Simulation summary

crystal; symmetry; system; method; remark; result; expt.
La2Au3Cu; Pmm2; neutral Cu vacancy, 24-atom cell, from the pure elements; optB88-vdW; doubtful: it includes the strain energy of another functional's geometry; formation energy 0.6 eV; -
VSn2 intermetallic; #180; (0001) face, t_film = 9.7 Å; HSE12; -; magnetic moment 0.8 μB/atom; -
Sc5SeS5; C2/m; (100) surface, 5.5 Å film; HSE06; -; calculated band gap 0.0 eV; -
zirconium nickel silicide (ZrNiSi); #44; -; r2SCAN; -; volume 15 Å³/atom; -
Sn2BiSbSe5; #8; (010) face, t_film = 8.8 Å; r2SCAN; -; calculated smallest direct gap 0.601 eV; -
SnTeS4; P2/m; sheet, 2 layers; rVV10; -; ionization potential 6.2 eV; -
ordered MgSe0.25Te0.75; #160; Br atom occupying a Se lattice site, 1 in every 4 substituted; MACE-MPA-0 (machine-learned potential); -; substitution energy 0.5 eV; -
Ti2Ag intermetallic; #139; Y atom occupying a Ti lattice site, 1 in every 18 substituted; r2SCAN; -; density of states within about 0.4 eV of the Fermi level 0.674 states/eV per atom; -
Ti2MoPd intermetallic; #225; (110) face, t_film = 4.4 Å; r²SCAN+SOC; -; work function 4.3 eV; -
cadmium mercury sulfide (Cd2HgS3); #156; neutral vacant Cd site (site 2 of 2), supercell of 24 atoms; r2SCAN; -; "mean outward shift of the defect site's first shell of neighbours -0.080 Å; largest shift of a host atom 0.186 Å"; -
MgSnGe2O6; R3; sheet, 3 layers; r²SCAN+rVV10; doubtful; electron affinity 3.0 eV; -
rubidium rhenium bromide (Rb2ReBr6); #225; -; PBEsol; not the ground state; "lattice constant a 10.44 Å; density 4.883 g/cm³; mean distance to the nearest neighbour 2.769 Å; mean distance from Rb to its 12 nearest neighbours 3.693 Å"; a = 10.49 Å (K2PtCl6 type, X-ray powder diffraction)
SrMg2In9 intermetallic; #123; neutral antisite Sr on the In sublattice (site 3 of 4), 24-atom host supercell, chemical potentials taken from the elemental phases; PBEsol; -; formation energy -0.5 eV; -
In4GaAlP6; P3m1; neutral P vacancy (site 4 of 6), 48-atom cell; DD-RSH-CAM; -; calculated gap between filled and empty levels 0.000 eV; -
ordered Hg0.25Zn0.75S0.75Te0.25; #8; Li atom occupying a Hg lattice site, 1 in every 4 substituted; r²SCAN+D4; doubtful; calculated widest gap near the Fermi level 0.459 eV; -
ordered InP0.5As0.5; #25; neutral vacant P site (site 2 of 3), supercell of 32 atoms; r²SCAN+D4; doubtful: the moment doesn't fit the electron count, so bands are partly filled on this k-mesh; "net spin moment of the cell 0.778 μB; largest spin moment on one atom 0.103 μB"; -
yttrium nickel palladium silicide (Y2NiPdSi); #8; -; r2SCAN; -; "density of states within about 0.4 eV of the Fermi level 0.623 states/eV per atom; energy of mixing from Y2Ni2Si and Y2Pd2Si in the Immm structure 0.961 meV/atom"; -
MgNiIn intermetallic; #62; (010) face, t_film = 10.7 Å; HSE06; -; density of states within about 0.2 eV of the Fermi level 0.394 states/eV per atom; -
ordered CdSiAs0.5P1.5; #5; -; HSE06; -; hole mass (harmonic mean over directions) 0.264 m_e; -
gamma-Ba4Ta2O9; #176; -; HSEsol; -; "calculated widest gap near the Fermi level 5.645 eV; calculated gap between filled and empty levels 5.645 eV"; -
Ti8Nb2C7N; #1; near configuration; PBEsol; -; "density of states within about 0.4 eV of the Fermi level 0.378 states/eV per atom; interaction energy of the pair (negative for attraction) 0.032 eV"; -
Zr2Al2Si2C5; #166; neutral vacant Al site, supercell of 33 atoms; LDA; -; density of states within about 0.4 eV of the Fermi level 0.238 states/eV per atom; -
Hf2TiMo9; Immm; -; r2SCAN; -; "transverse speed of sound in a polycrystal 2.802 km/s; elastic Debye temperature 368.3 K"; -
Al25Te2P27; #160; dopants far apart; PBEsol; doubtful; interaction energy of the pair (negative for attraction) -0.017 eV; -
Nb2MoZn intermetallic; #123; (110) face, t_film = 11.5 Å; HSE06; -; work function 4.7 eV; -
MgAuCu2 intermetallic; #139; (100) face, t_film = 5.8 Å; HSEsol+SOC; -; density of states within about 0.2 eV of the Fermi level 0.279 states/eV per atom; -
yttrium silver selenide (Y2AgSe); #63; -; PET-OMat-S (machine-learned potential); -; "shear modulus (Hill average) 30.10 GPa; Young's modulus (Hill average) 78.93 GPa; Poisson's ratio (Hill average) 0.311; longitudinal speed of sound in a polycrystal 4.234 km/s; transverse speed of sound in a polycrystal 2.216 km/s; elastic Debye temperature 253.4 K"; -
TaNb5C6; P-3m1; P substituting for C (site 3 of 3), 1 in 24; r²SCAN+SOC; -; density of states within about 0.4 eV of the Fermi level 0.320 states/eV per atom; -
strontium tantalum oxide (SrTa4O11); #182; Au atom occupying a Ta lattice site (site 1 of 2), 1 in every 8 substituted; optPBE-vdW; -; calculated gap between filled and empty levels 1.405 eV; -
ordered Mg0.4Cd0.4Hg0.2Te; #8; P atom occupying a Te lattice site (next to 2 Hg and 2 Mg), 1 in every 15 substituted; PBEsol; -; substitution energy 1.4 eV; -
lithium titanium oxide (Li2TiO3); #15; (010) face, t_film = 4.3 Å; HSEsol; -; calculated smallest direct gap 3.808 eV; -
Hf2PtSi3; Fmmm; -; HSE06; -; calculated band gap 0.0 eV; -